Simulation summary

With r2SCAN, we obtain for C at the O position in baddeleyite (ZrO2) (3-fold Zr-coordinated O site, mean distance 2.09 Å, total magnetic moment 0 μB for q = +4 and 1 μB for q = +3) (remark: it has rearranged away from the named sites; such values missed their lab check) a PL FWHM (0 K, electron capture, initial charge +4) of 0.54 eV.
Calculations on a primary knock-on oxygen atom in InGaZnO4 (layered Ga/Zn-ordered structure (b < a < c), PKA bonded to 2 Ga and 2 Zn, 182-atom supercell at 0 K, recoil along [0.54 1 0.46], 52° from aiming at a bonded neighbour, passing 1.1 Å from the In atom 4.6 Å ahead, one trajectory after a 14.3 eV recoil) with r2SCAN molecular dynamics (remark: may be off, as a trajectory didn't conserve energy well) yield a PKA displacement magnitude Δr(t = 312.66 fs) of 3.96 angstrom.
Calculations on the reaction Ir(MeCp)(chd)* → Ir(MeCp)* + chd* on Ir(111) precovered with 5.6 CO per nm² (1.61 nm² cell, chd: 1,3-cyclohexadiene) with optB88-vdW//rev-vdW-DF2 (remark: the same calculation in rev-vdW-DF2 missed its lab check on clean surfaces' barriers; includes a transfer of charge that depends on the cell, and is probably overstated; DFT didn't follow the whole path) yield a forward activation barrier from the adsorbed reactant of 0.79 eV.
Calculations on the band of the antisymmetric C-H stretch of CH3 bonded to N (the 2nd highest in wavenumber of 3 such; 2 modes per cell) at the reacting site after the step Hf(NMe2)4 → Hf(NMe2)3* + NMe2* on Ru(0001), with a quarter layer of O in hcp hollows (2×2) (1.0 nm² cell) with r2SCAN+rVV10 (remark: such values missed their lab check in r2SCAN+rVV10; the product may have lower forms) yield an intensity-weighted harmonic frequency ΣI_iω_i/ΣI_i of 2994 cm^-1, a Morse-estimated fundamental ν_01 of 2863 cm^-1 and a harmonic frequency with H replaced by D of 2216 cm^-1.
With DD-r2SCAN, we obtain for C on O's site next to Sr on Hf's site in monoclinic HfO2 (P21/c) (in its lowest form at each charge) (remark: the pair may not be bound; not checked against measurements) a defect relaxation volume in charge state -3 at E_F = E_VBM of 23.7 Å³ and a relaxation volume for q = -3, E_F at the CBM of 19.9 Å³.
With r2SCAN+rVV10, we obtain for the reaction O-VCl3* + NH3 → O-VCl2(NH2)* + HCl (co-reactant's ligand exchange; following O-H* + VCl4 → O-VCl3* + HCl; the grafted V is bonded to one O and one OH of the surface) on OH-terminated α-cristobalite SiO2(101), 4.9 single SiOH/nm² (1.63 nm² simulation cell) a change in activation energy on including ZPE, with the adsorbed state as the initial state of -0.20 eV, a ZPE correction to the transition state energy, referenced to the separated reactants of -0.08 eV, a ΔE_ZPE of adsorption, prior to reaction of 0.12 eV and a ZPE contribution to the overall reaction energy, with reactants and products both at infinite separation of -0.12 eV.
With r2SCAN, we obtain for vanadium at the Ni position in NiSi (Pnma) a net Bader charge of vanadium of 0.86 e, an atomic magnetic moment of vanadium of 0.69 μB, an Ω_rel of 5.3 Å³, a closest V-Si contact of 2.33 angstrom and a closest V-Ni contact of 2.62 angstrom.
With r2SCAN+rVV10, we obtain for the reaction Cd(OCH3)2* → Cd vacancy + Cd(OCH3)2(g) at a top Cd atom (originally bonded to 7 F) on (111) facet of CdF2 (in-plane supercell area: 1.50 nm2) (remark: not checked against measurements; a state may be metastable) a desorption energy (E_des) of the etch product of 4.98 eV.
Calculations on wurtzite Zn0.67Mg0.33O with Si on 4.17% of the cation sites and compensating vacancies on 4.17% of the cation sites (stress-free, one quasi-random Zn28Mg16Si2O48 cell, uniform polarization reversal through the layered hexagonal structure) with r2SCAN+rVV10 (remark: this method missed its lab check; real films switch at far lower fields) yield a forward-switching intrinsic E_c, from the steepest gradient of the energy–polarization path of 11.8 MV/cm and an intrinsic coercive field from the maximum slope of the switching path, backward of 10.3 MV/cm.
Calculations on an In atom (bonded to 5 O; 2.80 Å from the defect) at interstitial H (charge +1; as a hydroxyl; nearest metals In at 2.7 Å, In at 2.7 Å, In at 2.8 Å, Ga at 3.0 Å and Ga at 3.4 Å) in amorphous In-Ga mixed oxide with a molar In-to-Ga ratio of 1:1 with LAK on r2SCAN geometries (remark: such values missed their lab check, which had only other elements; a learned potential made the glass) yield a ¹¹⁵In quadrupolar coupling constant C_Q of 292 MHz.
With detailed balance with unit sticking on r2SCAN+rVV10//rev-vdW-DF2, we obtain for AlH2(acac) adsorbed on Al-terminated NiAl(100) (acac: acetylacetonate) (remark: the same calculation in rev-vdW-DF2 missed its lab check on binding energies; a bond is so stretched that an adsorbate may be little more than its pieces) a log₁₀ of the desorption rate coefficient in s⁻¹ at 200 °C of -22.7, a log₁₀ of the desorption rate coefficient in s⁻¹ at 300 °C of -15.3 and a log₁₀ of the desorption rate coefficient in s⁻¹ at 400 °C of -10.1.
With HSE06 (partly with r2SCAN force constants) + T-matrix and Boltzmann transport, we obtain for a N interstitial defect in zincite (ZnO) (defect charge +1, spin moment 2 μ_B, concentration 1·10²⁰ cm⁻³, neglecting scattering by free electrons and holes) (remark: the same calculation in r2SCAN missed its lab check on dopants that give free carriers; the defect's scattering is probably a little low; leaves out scattering by the defect's spin or reorientation; from a small supercell, whose images affect the defect strongly) a mean phonon-defect scattering rate at 1.5 THz (force-constant perturbation only) of 1.2 ns⁻¹, a mean phonon-defect scattering rate at 2 THz (force-constant perturbation only) of 6.1 ns⁻¹, a mean phonon-defect scattering rate at 3 THz (force-constant perturbation only) of 61 ns⁻¹ and a mean phonon-defect scattering rate at 4 THz (force-constant perturbation only) of 56 ns⁻¹.
With HSE06 on r2SCAN+rVV10 geometries, we obtain for a SnSSe (Se-Sn-S from the bottom) on GaSe bilayer in AbbA CaB stacking (sites labeled bottom to top, uppercase for anions and lowercase for cations, strained to the same lattice parameter) (remark: not checked against measurements) an E_VBM − E_vac (top-side vacuum, k at 0.21 of Γ→K) of -6.541 eV, a VBM weight on layer 1 from the bottom of 90 %, a VBM weight on layer 2 from the bottom of 10 %, a conduction band minimum at M relative to the top vacuum level of -5.232 eV, a fraction of the CBM probability density in layer 1 from the bottom of 1 % and a fraction of the CBM probability density in layer 2 from the bottom of 99 %.
With transition-state theory on RPBE with PBEsol's prefactor, we obtain for an isolated W adatom on Ta(110) with 25% Mn in the top layer (remark: not checked against measurements; the clean slab's structure differs between functionals; the added element's arrangement is assumed; the prefactor is assumed, and may be tenfold off) a site-exchange rate per path with a top-layer atom, 25 °C of 450000 s⁻¹, a site-exchange rate per path with a top-layer atom, 100 °C of 1.1e+07 s⁻¹, a site-exchange rate per path with a top-layer atom, 250 °C of 3.9e+08 s⁻¹ and a site-exchange rate per path with a top-layer atom, 400 °C of 2.9e+09 s⁻¹.
Calculations on C2H5 on the (111) surface of rhodium precovered with 3.0 PF3 species per nm² (periodic surface cell of 1.01 square nanometres) with RPBE//rev-vdW-DF2 (remark: the same calculation in rev-vdW-DF2 missed its lab check on clean surfaces) yield a ΔE_f [CH4(g)/H2(g) reference] of 1.76 eV and a change in adsorbate binding energy from the clean surface (positive = weakened, negative = strengthened) of 0.01 eV.
With DD-PBE0 on HSE06 geometries, we obtain for C at the N position adjacent to Si at the B position in hexagonal BN (at the measured lattice, charge +1, spin 1/2, about Cs symmetry, nucleus: N with 3 B at 1.43 to 1.46 Å, 2.47 Å from the atom with the most spin, mean of 2 alike) an isotropic hyperfine parameter A_iso of ¹⁴N of 2.77 MHz, a ¹⁴N dipolar HFCC A_dip (A∥ = A_iso + 2A_dip) of 1.86 MHz, a C_Q(¹⁴N) of -0.50 MHz and a Voronoi atomic spin population ρ of 0.033 electrons.
With ωB97M-V/SMD//B3LYP-D4 with no outer waters, we obtain for the [Ge(C2H4O2)(OH)4]²⁻ anion in water (octahedral, singlet, ligand bound by 2 alcohol O; ligand, in any protonation state: ethylene glycol) an IAO charge on Ge of 1.61 e, an intrinsic atomic orbital charge on the ethylene glycol ligand of -1.21 e, an average net charge per OH⁻ ligand from IAO population analysis of -0.60 e and a highest IAO charge on any H atom of 0.372 e.
With RPBE//rev-vdW-DF2, we obtain for the elementary step AlCl2F* + * → AlClF* + Cl* on Ni2Al3(10-11) with Al termination a forward activation barrier from the adsorbed reactant of 0.45 eV and a transition-state energy referenced to the vapor-phase reactant of -1.47 eV.
Calculations on Ca at the Al position adjacent to Ga at the Al position in α-Al2O3 (charge 0, spin 1/2, about C1 symmetry, nucleus: Al with 6 O at 1.81 to 2.03 Å, 2.0 Å from the atom with the most spin) with DD-PBE0 on HSE06 geometries (remark: the isotropic part lacks core polarization) yield a ²⁷Al isotropic hyperfine coupling constant of -15.4 MHz and an axial part b of the aluminum-27 hyperfine interaction (A∥ = A_iso + 2b) of -0.52 MHz.
With r2SCAN, we obtain for an O atom (bonded to 1 In and 3 Zn; 3.43 Å from the defect) at an O vacancy (charge 0; the missing O was bonded to 1 In, 1 Ga and 2 Zn; nearest metals In at 1.6 Å, Ga at 1.9 Å, Zn at 2.1 Å, Zn at 2.1 Å and Zn at 3.5 Å) in amorphous phase of In-Ga-Zn-O with 1:3:6 cation stoichiometry (remark: such values missed their lab check; a learned potential made the glass) a C_Q (e²qQ/h) of ¹⁷O of 1.97 MHz and an electric field gradient asymmetry parameter of 0.17.
Calculations on an O atom (neighbours Zn at 1.93 Å (which has 3 O), Zn at 1.97 Å (4 O), Zn at 2.01 Å (4 O), Zn at 2.02 Å (4 O); 2.79 Å from the defect) at an O vacancy (charge 0; the missing O was bonded to 5 Zn; nearest metals Zn at 1.9 Å, Zn at 2.0 Å, Zn at 2.1 Å, Zn at 2.4 Å and Zn at 2.6 Å) in amorphous Ga-Zn mixed oxide with a molar Ga-to-Zn ratio of 1:5 (spectral broadening 1 eV, measured ZnO peak used as the energy calibration standard) with LAK with a full core hole on r2SCAN geometries (remark: not checked against measurements; a learned potential made the glass) yield a σ_peak (O K-edge absorption, 1st of 3 peaks) of 1.02 Mb, an O K-edge absorption cross section at the 2nd of 3 peaks of 0.92 Mb and an O K-edge XANES intensity at the top of peak 3 of 3 (as a cross section) of 0.46 Mb.
Calculations on N on As's site next to interstitial H in zinc-blende GaAs (F-43m) (net spin 1 μB at charge 0 and 0 μB at charge -1, in a metastable form at charge -1) with r2SCAN + one-dimensional multiphonon theory with HSE06 coupling (remark: one charge would lose its carrier to a band; from an extrapolated curve; other routes probably dominate; such values missed their lab check badly, and real capture can be far faster) yield a hole trapping cross-section at room temperature, direct multiphonon mechanism, trap charge -1 before capture of 5.3e-22 cm².
Calculations on the etch step CHF3(g) → CHF2 (on 1 O) + F (on 1 Ge) (CHF3 breaking its C-F bond) on pristine rutile GeO2(110) (lateral cell size: 1.07 nm²) with transition-state theory on HSE06-D3(BJ)//r2SCAN+rVV10 (remark: not checked against measurements; a lower path may exist; sensitive to the slab's thickness) yield a log10 of the rate of passage through the TS in s⁻¹ per free site from the gas-phase reactant at 1 Torr and 25 °C of -12.8, a log10 of the rate of passage through the TS in s⁻¹ per free site from the gas-phase reactant at 1 Torr and 250 °C of -6.9, a log10 of the rate of passage through the TS in s⁻¹ per free site from the gas-phase reactant at 1 Torr and 600 °C of -3.5, a log10 of the rate constant in s⁻¹ for reaction from the adsorbed state at 25 °C of -9.2, a log10 of the rate constant in s⁻¹ for reaction from the adsorbed state at 250 °C of -0.1 and a log10 of the rate constant in s⁻¹ for reaction from the adsorbed state at 600 °C of 4.8.
With HSE06-D3(BJ)//r2SCAN+rVV10, we obtain for the reaction I* + H* → HI(g) (recombinative desorption) at the two atoms of one dimer (Ge-I and Ge-H) on otherwise adsorbate-free Ge(001)-(2×1) (2.56 nm² simulation cell) (remark: r2SCAN+rVV10 missed its lab check on barriers; a lower path may exist; no saddle was found) an activation energy E_a of 2.28 eV.
Calculations on Ti on Ga's site in zinc-blende GaP (F-43m) (net spin 0 μB at charge +1 and 1 μB at charge 0) with r2SCAN (remark: such values missed their lab check) yield a PL FWHM (0 K, electron capture, initial charge +1) of 0.14 eV and an emission linewidth at 0 K for hole capture by the 0 charge state of 0.14 eV.
With HSE06, we obtain for interstitial O near the interface of SiO2 on Si(001) (model 2) (5.7 Å into the amorphous SiO2 from interface 2, bonded to 1 O + 1 Si at charge 0, bonded to 2 Si at charge -2) (remark: one site in one model; this method missed its lab check) an effective Hubbard correlation energy U of the defect at charge -1 of -0.60 eV.
With PBEsol, we obtain for AlN (wurtzite), Y content 33.3% of cation sites (biaxially strained (+1%) (0001) film, single Al32Y16N48 SQS, coherent polarization reversal through the layered hexagonal phase) (remark: not checked against measurements) a ferroelectric switching barrier of 243.7 meV per formula unit and an energy offset of the reversed-polarization state from the starting state, without dopant migration of 1.0 meV per formula unit.
With r2SCAN, we obtain for an O atom (neighbours Zn at 1.98 Å (which has 4 O), Zn at 2.02 Å (4 O), In at 2.17 Å (5 O), In at 2.37 Å (6 O)) in amorphous In-Zn mixed oxide with a molar In-to-Zn ratio of 1:3 (defect-free, melt-quenched sample 6) (remark: not checked against measurements; a learned potential made the glass) an initial-state ΔBE(O 1s) vs. the O mean in the defect-free film of 0.44 eV.
With rev-vdW-DF2//r2SCAN+rVV10, we obtain for the reaction Al-N-H* + Si2Cl6 → Al-N-Si(SiCl3)Cl2* + HCl (next cycle's ligand exchange; following N-H* + AlMe3 → N-AlMe2* + CH4 and then N-AlMe2* + NH3 → N-AlMe(NH2)* + CH4 and then N-AlMe(NH2)* + NH3 → N-Al(NH2)2* + CH4; the grafted Al is bonded to one N and two NH2 of the surface; SiCl3 = trichlorosilyl) on (0001) surface of β-Si3N4 covered with NH2 (6.0 nm⁻²) and NH (6.0 nm⁻²) (computational cell spanning 1.50 nm^2) (remark: r2SCAN+rVV10 missed its lab check on barriers; a higher saddle may lie on the way) a forward barrier from the adsorbed state of 1.38 eV, a transition-state energy relative to the separated reactants of -0.28 eV and a reverse barrier from the adsorbed products of 1.06 eV.
Calculations on the reaction Sr-O + H2 → Sr-H + H-O of one molecule with one Sr-O bond in SrTiO3 glass (representative Sr–O bond of 2.36 Å, attacked Sr 8-coordinated by O, leaving O bonded to 1 Ti and 3 Sr at 102°, 110° and 118° to the bond, transition state) with r2SCAN+rVV10 (remark: a learned potential made the glass; other bonds change too; reducing the cations instead may be far more favourable; the attacked bond doesn't fully break) yield an atoms-in-molecules (AIM) charge on the Sr undergoing attack of 1.58 e, a Bader charge of the leaving oxygen of -1.34 e, a Bader charge q of the attacking H from the incoming molecule of -0.69 e and a q_Bader(transferred H) of 0.59 e.
Calculations on a substitutional In atom adjacent to a substitutional Pt atom in diamond cubic Si (Fd-3m) (charge 0, spin 1/2, about Cs symmetry, nucleus: Si with 1 Pt at 2.34 Å and 3 Si at 2.34 to 2.35 Å, with the most spin) with PBEsol on HSE06 geometries (remark: the isotropic part lacks core polarization) yield a ²⁹Si isotropic hyperfine coupling constant of -40.8 MHz and a ²⁹Si anisotropic hyperfine parameter b (with A∥ = a + 2b) of -19.7 MHz.
Calculations on a freestanding nanowire (growth direction [100], diameter 0.47 nm) of HfSi2 (Cmcm) (HfSi3 per period, 4 atoms in total) with r2SCAN (remark: magnetic here, unlike the bulk, perhaps spuriously) yield a maximum atomic magnetic moment of 0.41 μB, an algebraically smallest magnetic moment on any atom (largest moment defined as positive) of 0.03 μB and a signed sum of atomic magnetic moments in the 4-atom cell of 0.50 μB.